Computed values

B2 MnNi in #221
functional: PW91
remark: not the ground state
density of electronic states g(E) within roughly 0.4 eV on either side of the Fermi level: 0.853 states/eV per atom
max. atomic spin moment ms: 3.366 Bohr magnetons

fcc cobalt
functional: WC
net magnetization: 1.66 Bohr magnetons per atom
measured: saturation moment per atom 1.75 μB (fcc)